DFT results

- O vacancy near the o-HfO2(100)/a-SiO2 interface, 4.5 Å on the HfO2 (orthorhombic) side of interface 2, site bonded to 3 hafnium atoms: DFT-HSE06 (remark: one site in one model; a metastable level; this method missed its lab check) vertical trap level above E_V of orthorhombic HfO2 for charge -1 to -2 6.13 eV, E(q = -2, geometry of q = -1) − E(q = -2, relaxed geometry) 0.80 eV, vertical trap level above E_V of orthorhombic HfO2 for charge -2 to -1 4.45 eV, E(q = -1, geometry of q = -2) − E(q = -1, relaxed geometry) 0.88 eV, ΔQ (-1/-2) 3.6 amu^½ Å
- H_i near the o-HfO2(100)/a-Al2O3 interface, distance to interface 1 = 3.6 Å, in a-Al2O3, CN(O) = 1 at q = +1, CN(Al) = 2 at q = -1: DFT-HSE06 (remark: one site in one model; a metastable level; this method missed its lab check; includes rebonding) vertical trap level above E_V of orthorhombic HfO2 for charge 0 to -1 5.16 eV, E(q = -1, geometry of q = 0) − E(q = -1, relaxed geometry) 2.77 eV, vertical trap level above E_V of orthorhombic HfO2 for charge -1 to 0 0.41 eV, E(q = 0, geometry of q = -1) − E(q = 0, relaxed geometry) 1.98 eV, ΔQ (0/-1) 5.8 amu^½ Å